pristine monoclinic ZrO2(-111), reaction Zr* + 2 AlCl3(g) → [2 Al in Zr's place, with 2 Cl adsorbed]* + ZrCl4(g) at a top Zr atom (originally bonded to 6 O), cell area 1.33 nm²; RPBE//r2SCAN+rVV10 (remark: not checked against measurements); energy of reaction for the conversion: -1.99 eV
cyclo[CCHCHCHCHCH] adsorbed on Cu(111); rev-vdW-DF2 (remark: this method missed its lab check); ΔE_form (ref. CH4(g) and H2(g)): 6.91 eV
a-InGaZnO4 obtained at a quenching rate of 3 K ps⁻¹, Zn atom (bonded to 4 O at 1.90 to 2.05 Å), sample 1, generated by quenching, no defect introduced; HSE06 on r2SCAN geometries (remark: such values missed their lab check; a learned potential made the glass); ⁶⁷Zn C_Q: 27.8 MHz
SiH2I + H⁺ + 2e⁻ channel in the electron ionization of gas-phase SiH3I; ωB97M-V//ωB97X-D3(BJ) (remark: not checked against measurements); thermochemical reaction threshold ΔE(0 K): 17.28 eV
the reaction N2H4* → NH2NH* + H* on Rh(111) precovered with 2.0 CH2CHCH2 per nm², 1.01 nm² cell; harmonic transition-state theory on rev-vdW-DF2 (remark: this method missed its lab check on clean surfaces' barriers; any barrier to entering the layer is left out); log10 of the reactive sticking coefficient at 300 °C, neglecting site blocking by the layer: 0.0
a-SiO2, reaction Si-O + NH3 → Si-NH2 + H-O of one molecule with one Si-O bond, at a typical Si–O–Si linkage of 158°, breaking bond 1.61 Å, target Si bonded to 4 O, leaving O to 2 Si; transition-state theory on r2SCAN+rVV10 (remark: not checked against measurements; a learned potential made the glass; other bonds change too; no tunnelling or back reaction); decadic logarithm of the rate in s⁻¹, normalised per bond, with the dissolved molecules in equilibrium with 1 bar of gas at 400 °C: -8.1; decadic logarithm of the rate in s⁻¹, normalised per bond, with the dissolved molecules in equilibrium with 1 bar of gas at 900 °C: -2.4
NH2 adsorbed on (110)-oriented Mo precovered with ethylbenzene at 1.1 × 10¹⁴ molecules/cm², 1.75 nm² cell, PhEt: ethylbenzene; RPBE//rev-vdW-DF2 (remark: the same calculation in rev-vdW-DF2 missed its lab check on clean surfaces; the clean surface's cell may differ in width); adsorption energy difference from the bare surface (positive if weaker): 0.07 eV
wurtzite-type Al0.67Sc0.33N(0001) capacitor with Ti-terminated TiN(111) electrodes at zero bias, 8 cation planes thick, ordered alloy with zigzag chains of the rarer cation, rock-salt TiN strained to fit the film, abrupt single-domain model, with 1 N added for each outermost cation at its top interface, at the top electrode; PBEsol with a finer k-mesh on r2SCAN+rVV10 geometries (remark: the same calculation in r2SCAN+rVV10 missed its lab check; the electrode is strained by up to 5.6%; an electrode reconstructed; includes any change in the interface's bonding); ΔφBn on switching P from pointing toward the electrode to pointing away from it: 0.05 eV
bixbyite indium oxide, S-on-O substitution, charge +1, spin 1/2, about C1 symmetry, nucleus: O with 4 In at 2.23 to 2.34 Å and 1 S at 2.38 Å, 2.38 Å from the atom with the most spin; r2SCAN on HSE06 geometries (remark: this charge is never the stable one); ¹⁷O quadrupole coupling constant: -5.19 MHz; spin density integrated over the atom's Voronoi cell: 0.378 electrons
silicon, Os interstitial defect, charge -1, spin 1/2, about D2d symmetry, nucleus: Si with 4 Si at 2.30 to 2.35 Å, 4.77 Å from the atom with the most spin, mean of 4 alike; HSE06; spin density integrated over the atom's Voronoi cell: 0.001 electrons; site-projected net spin of s character (PAW sphere): -0.001 electrons; p-projected spin magnetization within the atom's PAW sphere: -0.003 electrons; d-projected spin magnetization within the atom's PAW sphere: 0.001 electrons
tetragonal SrTiO3 (I4/mcm), vacancy of Sr, charge -1, spin 1/2, about C1 symmetry, nucleus: O with 2 Ti at 1.86 to 1.98 Å and 3 Sr at 2.68 to 2.83 Å, 2.79 Å from the atom with the most spin, mean of 2 alike; DD-PBE0 on HSE06 geometries (remark: this charge is never the stable one; some of the distortion may be the host's own); isotropic ¹⁷O HFCC: -3.15 MHz; anisotropic ¹⁷O hyperfine coupling constant b (A∥ = a + 2b): -4.59 MHz; ¹⁷O quadrupole coupling constant: -0.86 MHz; spin density integrated over the atom's Voronoi cell: 0.025 electrons
gaseous TiCl2(NC4H8), name: dichloro(pyrrolidino)titanium; ωB97M-V//ωB97X-D3(BJ) (remark: not checked against measurements); adiabatic ionization energy: 7.59 eV
NbBr2* + H* -> NbBr* + HBr* step on the Si-terminated NbSi2(10-12) slab; RPBE//rev-vdW-DF2 (remark: the surface itself rearranges); barrier height from the separately adsorbed reactants: 1.26 eV
gas-phase reaction Al(CH3CH(CH3)O)(N(CH3)2)2 → AlH(N(CH3)2)2 + CH3C(CH3)O; optB88-vdW//PBE0-D3(BJ) (remark: not checked against measurements); ΔrH(298 K): 160.8 kJ/mol
In2O3 (Ia-3) with H on 2.08% of the O sites (9.5×10²⁰ cm⁻³), periodic array of neutral dopants, at the undoped r2SCAN lattice, no spin-orbit coupling; HSE06 on r2SCAN geometries (remark: this method missed its lab check); calculated bandgap shift upon doping, measured between the host-like band edges: 0.140 eV
a-Ta2O5 (4.7 OH/nm²), reaction O-H* + Ru(EtCp)2 → O-Ru(EtCp)* + EtCpH (Ru(EtCp)2 = bis(ethylcyclopentadienyl)ruthenium), surface cell area 1.27 nm², p = 10 Pa; transition-state theory on HSE06-D3(BJ)//r2SCAN+rVV10 (remark: r2SCAN+rVV10 missed its lab check on sticking probabilities; one patch of a glass that a learned potential made; the slab has a lower form); Arrhenius activation energy of the reaction from the adsorbed state at 250 °C: 1.70 eV; log10 of the surface reaction rate constant relative to the adsorbed state, k in s⁻¹, T = 250 °C: -4.8; log10 of the back-reaction rate constant in s⁻¹ at 250 °C: 11.8; decadic logarithm of the reaction probability per incident molecule at 250 °C: -8.1
bare Ru(0001), O atom (in C5O5W; bonded to C; one of 3 alike) of reacted W(CO)6 (split into C5O5W (on Ru) and CO (on Ru)), coverage 0.99 per nm²; r2SCAN+rVV10 (remark: other products may be lower); d(O–C): 1.15 Å; vertical position with respect to the top non-H surface atom prior to adsorption: 3.7 Å
one added water molecule (whole or as two hydroxyls) in amorphous In-Ga oxide (In:Ga = 1:1), charge 0, as two hydroxyls, with O bonded to In at 2.13 Å, In at 2.21 Å, and O bonded to In at 2.13 Å, In at 2.14 Å; r²SCAN (remark: a learned potential made the glass); ω_max of the defect (harmonic, host fixed): 3647 cm^-1; average Bader effective charge of the O in question: -1.27 e
gaseous (CH2SiH2)3, name: 1,3,5-trisilacyclohexane; CCSD(T)//ωB97X-D3(BJ); vertical ionisation energy (VIE): 10.35 eV; adiabatic ionization energy: 9.48 eV
F⁻ attack on a Si(OH)3-NHSi(CH3)3 cluster representing SiCN with Si–N bond rupture in aqueous medium, plus 3 explicit H2O, etchant conc. 1 M, proceeding associatively on a path other than the lowest found; ωB97M-V/SMD//B3LYP-D4 (remark: this method missed its lab check; ωB97M-V's Si-N barriers are far below those from measured etch rates); Gibbs free energy of activation ΔG‡ at 25 °C for the greatest climb from the reactants or any previously reached minimum: 79.1 kJ/mol
the reaction 3 RhH(PF3)4(g) + 4 SiH4(g) → Rh3Si4(s) + 12 PF3(g) + 19/2 H2(g); rev-vdW-DF2 (remark: this method missed its lab check, putting depositions too far uphill); electronic reaction energy ΔEr: 0.02 eV; Gibbs free energy of reaction at 200 °C and 1 bar partial pressure of each gas: -10.47 eV; Gibbs free energy of reaction at 300 °C and 1 bar partial pressure of each gas: -12.43 eV; Gibbs free energy of reaction at 400 °C and 1 bar partial pressure of each gas: -14.39 eV
HF on an a-HfO2 surface with an OH density of 6.7 nm⁻², coverage 0.84 per nm², reacted: split into F (on Hf) and H (on O), 1 F-H bond opened; ωB97M-V//r2SCAN+rVV10 (remark: not checked against measurements; one small patch, and a learned potential made the glass; other products may be lower); energy of reactive adsorption from the gas phase, negative for exothermic adsorption: -1.49 eV
a-Al2O3 (7.2 OH/nm²), MoO2Br2 adsorbed on a full inhibitor layer of acetic acid (bound by AcOH + OH* → C2H3O2* + H2O; 5.4 per nm²), supercell area of 1.11 nm²; transition-state theory on rev-vdW-DF2//r2SCAN+rVV10 (remark: not checked against measurements; one patch of a glass that a learned potential made; the reference layer relaxed to a lower form; the slab has a lower form; with estimated vibrations); kB T² d ln k_des/dT for molecular desorption at 400 °C: 0.71 eV; log10 of the rate constant for non-dissociative desorption in s⁻¹ at 250 °C: 10.8; log10 of the rate constant for non-dissociative desorption in s⁻¹ at 400 °C: 12.3
pristine β-Si3N4(0001), Zn atom (in C2H5Zn; bonded to C, and to 3 N and Si of the surface) of reacted ZnEt2 (split into C2H5Zn (on N and Si) and C2H5 (on Si)), surface coverage 0.67 nm⁻²; r2SCAN ΔSCF on r2SCAN+rVV10 geometries (remark: not checked against measurements; the surface is metastable, as it has a lower form; other products may be lower; less sure, as electrons probably drifted into a level that the hole pulls down); core-level Zn 2p3/2 binding-energy shift (relative to Zn bonded to 2 C in gaseous ZnEt2): 0.12 eV; final-state (screening) part of the Zn 2p3/2 shift (relative to Zn bonded to 2 C in gaseous ZnEt2): -1.18 eV